Calculated properties

| Crystal | Case | Functional | Remark | Result |
|---|---|---|---|---|
| pristine Cu(100) | Cl atom (in ClMoO2; bonded to Mo) of reacted MoO2Cl2 (split into ClMoO2 (on Cu) and Cl (on Cu)), adsorbate coverage of 0.99 per nm² | r²SCAN+rVV10 | other products may be lower | bond length Cl-Mo 2.26 Å; height above the adsorbate-free surface's top heavy atom 3.7 Å |
| OH-terminated amorphous SiO$_2$ (4.1 OH nm⁻²) | Cl atom (in Cl2MoO; bonded to Mo; accepting an H bond from O; one of 2 alike) of the adsorbed product of the step O-H* + O-MoOCl3* → (O)2MoOCl2* + HCl (earlier: MoOCl4 binds at O-H and loses Cl as HCl), adsorbate coverage of 0.69 per nm² | r²SCAN+rVV10 | one small patch, and a learned potential made the glass; the surface is metastable, as it has a lower form; the product may have lower forms | bond length Cl-Mo 2.37 Å; hydrogen-bond length from H to its acceptor (accepted from O) 2.32 Å; height above the adsorbate-free surface's top heavy atom -0.9 Å |
| bare ($\bar{1}$11) surface of monoclinic ZrO$_2$ | Cl atom (in ClMoO2; bonded to Mo) of the adsorbed product of the step MoO2Cl2 → MoO2Cl* + Cl*, adsorbate coverage of 0.75 per nm² | r²SCAN+rVV10 | the product may have lower forms | bond length Cl-Mo 2.26 Å; height above the adsorbate-free surface's top heavy atom 3.2 Å |
| pristine Mo(110) | Cl atom (in Cl3Mo; bonded to Mo, and to 2 Mo of the surface) of the adsorbed product of the step MoCl4* → MoCl3* + Cl* (earlier: MoCl5 dissociates at its bond to Cl), adsorbate coverage of 0.89 per nm² | r²SCAN+rVV10 | the product may have lower forms | bond length Cl-Mo 2.58 Å; shortest bond length Cl-Mo (to the surface) 2.59 Å; longest bond length Cl-Mo (to the surface) 2.64 Å; height above the adsorbate-free surface's top heavy atom 2.3 Å |